{"compound": "tetragonal BiOCl(001)/tetragonal MgGeP2(100)", "method": "r2SCAN+rVV10", "interfacial work of separation [J m-2]": 0.428, "shortest interatomic distance across the interface [Å]": 2.53, "interface dipole [eV]": -0.0537}
{"compound": "cubic BaZrO3(100)/hexagonal InGaO3(11-20)", "method": "r2SCAN+rVV10", "interfacial work of separation [J m-2]": 1.90, "shortest interatomic distance across the interface [Å]": 2.08, "interface dipole [eV]": -2.97}
{"compound": "cubic KMgF3(100)/cubic GaP(100)", "method": "r2SCAN+rVV10", "interfacial work of separation [J m-2]": 0.664, "shortest interatomic distance across the interface [Å]": 2.05, "interface dipole [eV]": -0.587}
{"compound": "orthorhombic WTe2(001)/trigonal MgI2(0001)", "method": "r2SCAN+rVV10", "remark": "this method failed a lab check: work of separation", "interfacial work of separation [J m-2]": 0.218}
{"compound": "TiSi2(021) (Cmcm)/cubic InTe(111)", "method": "r2SCAN+rVV10", "interfacial work of separation [J m-2]": 1.30, "shortest interatomic distance across the interface [Å]": 2.67, "contact potential difference Φ(TiSi2) − Φ(InTe) [eV]": 0.687}
{"compound": "cubic CoSi2(110)/tetragonal ZrO2(100), fit 2", "method": "r2SCAN+rVV10", "remark": "this method failed a lab check: work of separation", "interfacial work of separation [J m-2]": 1.55}
{"compound": "cubic Cu3Au(100)/hexagonal MnAs(10-10)", "method": "r2SCAN+rVV10", "interfacial work of separation [J m-2]": 2.27, "shortest interatomic distance across the interface [Å]": 2.31, "contact potential difference Φ(Cu3Au) − Φ(MnAs) [eV]": -0.384}
{"compound": "cubic Au(111)/cubic K2O(111)", "method": "r2SCAN+rVV10", "remark": "this method failed a lab check: work of separation", "interfacial work of separation [J m-2]": 0.661}
{"compound": "cubic CaS(100)/tetragonal CaHI(001)", "method": "r2SCAN+rVV10", "interfacial work of separation [J m-2]": 0.351, "shortest interatomic distance across the interface [Å]": 3.34, "interface dipole [eV]": 0.331}
{"compound": "W(110) (Im-3m)/orthorhombic AlGaN2(010) [wurtzite (10-10)], fit 2", "method": "r2SCAN+rVV10", "remark": "this method failed a lab check: work of separation", "interfacial work of separation [J m-2]": 3.29}
{"compound": "hexagonal Mg(10-11)/cubic CsBr(110)", "method": "r2SCAN+rVV10", "remark": "this method failed a lab check: work of separation", "interfacial work of separation [J m-2]": 0.234}
{"compound": "P41212 SiO2(001) on P42/nmc ZrO2(001)", "method": "r2SCAN+rVV10", "interfacial work of separation [J m-2]": 2.95, "shortest interatomic distance across the interface [Å]": 1.64, "interface dipole [eV]": 1.42}
{"compound": "Cr(110)/TiN(001)", "method": "r2SCAN+rVV10", "interfacial work of separation [J m-2]": 2.43, "adhesion work (no more than twice the surface energy of the metal) [J m-2]": 2.43, "equilibrium contact angle [degrees]": 103, "interlayer distance at the interface [Å]": 2.22}
{"compound": "orthorhombic Ag3Sn(001)/cubic MgO(100)", "method": "r2SCAN+rVV10", "remark": "this method failed a lab check: work of separation", "interfacial work of separation [J m-2]": 0.584}
{"compound": "monoclinic CuAl(10-1)/hexagonal GaN(10-10)", "method": "r2SCAN+rVV10", "remark": "this method failed a lab check: work of separation", "interfacial work of separation [J m-2]": 2.20}
{"compound": "cubic HfN(100)/cubic Ni3Si(110), fit 3", "method": "r2SCAN+rVV10", "interfacial work of separation [J m-2]": 3.59, "shortest interatomic distance across the interface [Å]": 1.87, "contact potential difference Φ(HfN) − Φ(Ni3Si) [eV]": -2.24}
{"compound": "Nb(110)/MgF2(110)", "method": "r2SCAN+rVV10", "remark": "this method failed a lab check: a work of adhesion's change between two substrates", "interfacial work of separation [J m-2]": 0.830, "adhesion work (no more than twice the surface energy of the metal) [J m-2]": 0.832, "equilibrium contact angle [degrees]": 132}
{"compound": "tetragonal CaZnF4(101)/tetragonal CuGaS2(101)", "method": "r2SCAN+rVV10", "interfacial work of separation [J m-2]": 1.03, "shortest interatomic distance across the interface [Å]": 1.85, "interface dipole [eV]": -0.137}
{"compound": "Fm-3m Au(111) on R-3m Al4C3(0001)", "method": "r2SCAN+rVV10", "remark": "this method failed a lab check: work of separation", "interfacial work of separation [J m-2]": 1.09}
{"compound": "trigonal BeF2(10-10)/orthorhombic Ge2ON2(010)", "method": "r2SCAN+rVV10", "interfacial work of separation [J m-2]": 1.79, "shortest interatomic distance across the interface [Å]": 1.68, "interface dipole [eV]": 0.672}
{"compound": "tetragonal AgInSe2(103)/tetragonal CuInTe2(103)", "method": "r2SCAN+rVV10", "interfacial work of separation [J m-2]": 1.27, "shortest interatomic distance across the interface [Å]": 2.42, "interface dipole [eV]": 0.651}
{"compound": "Zr(0001)/Sr-terminated SrHfO3(101)", "method": "r2SCAN+rVV10", "remark": "this method failed a lab check: a work of adhesion's change between two substrates", "interfacial work of separation [J m-2]": 1.69, "adhesion work (no more than twice the surface energy of the metal) [J m-2]": 1.69, "equilibrium contact angle [degrees]": 97.8}
{"compound": "tetragonal ZrO2(100)/cubic GaN(110)", "method": "r2SCAN+rVV10", "interfacial work of separation [J m-2]": 1.79, "shortest interatomic distance across the interface [Å]": 1.88, "interface dipole [eV]": -1.06}
{"compound": "Pt(001)/MgO(001)", "method": "r2SCAN+rVV10", "remark": "this method failed a lab check: a work of adhesion's change between two substrates", "interfacial work of separation [J m-2]": 1.08, "adhesion work (no more than twice the surface energy of the metal) [J m-2]": 1.08, "equilibrium contact angle [degrees]": 125, "observed": "Pt on MgO: work of adhesion 1.51 J/m² ((100) face, solid metal particles, ultrahigh vacuum, GISAXS particle shape)"}